| compound | symmetry | system | theory | remark | result | measured |
|---|---|---|---|---|---|---|
| monoclinic Fe2O3 | C2/m, monoclinic | - | HSE06 | - | calculated lowest direct bandgap 3.48 eV; calculated density 3.85 g/cm^3 | Fe2O3 (corundum, R-3c): smallest direct gap 2.58 eV (photoelectrochemical spectral response); Fe2O3 (hematite, R-3c): density 5.2 g/cm³ (298 K) |
| tetragonal SnSr4Te2 | I-42d, tetragonal | spin polarisation off | r2SCAN | - | calculated lowest direct bandgap 1.28 eV | - |
| hexagonal La3S4Se3Ta | P6_3, hexagonal | - | HSE06 | - | calculated lowest direct bandgap 2.02 eV | - |
| orthorhombic Cs2GeSb2 | Ibam, orthorhombic | - | HSE06 | - | calculated lowest direct bandgap 1.31 eV; calculated band-gap energy (incl. SOC) 1.07 eV | - |
| tetragonal CuO4Tc | I-4, tetragonal | - | HSE06 | - | calculated lowest direct bandgap 2.00 eV | - |
| cubic Cu3Sb4Sm3 | I-43d, cubic | - | HSE06 | 4f levels left out | calculated lowest direct bandgap 0.60 eV | - |
| YZr2O5Cl | P-3m1 | - | HSE06 | - | calculated lowest direct bandgap 5.62 eV | - |
| Ca2PbZrO6 | P21/c | - | HSE06 | - | calculated lowest direct bandgap 4.06 eV; calculated band-gap energy (incl. SOC) 3.82 eV | - |
| cubic Cs6F8SiTe | Fm-3m, cubic | - | HSE06 | - | calculated lowest direct bandgap 3.45 eV | - |
| tetragonal AsBHf2O8 | I-4, tetragonal | - | HSE06 | - | calculated lowest direct bandgap 5.22 eV; calculated band-gap energy (incl. SOC) 5.13 eV | - |
| monoclinic BaO2Pb | C2/c, monoclinic | - | HSE06 | - | calculated lowest direct bandgap 2.65 eV | - |
| tetragonal LaNaO4Ti | P4/nmm, tetragonal | - | HSE06 | - | calculated lowest direct bandgap 4.37 eV; calculated band-gap energy (incl. SOC) 4.24 eV | - |
| rhombohedral F6KV | R-3, rhombohedral | - | HSE06 | - | calculated lowest direct bandgap 5.07 eV | - |
| triclinic Be2GeO18Si7 | P1, triclinic | - | HSEsol | - | calculated lowest direct bandgap 7.21 eV; calculated density 2.88 g/cm^3; decomposition energy ΔEd (compound minus competing phases) 38 meV atom⁻¹ | - |
| monoclinic CaGaGeO6Y | Pc, monoclinic | - | r²SCAN+rVV10 | - | calculated lowest direct bandgap 4.29 eV | - |
| triclinic S3Si2Ta4Te5 | P1, triclinic | - | HSE06 | - | calculated lowest direct bandgap 0.50 eV | - |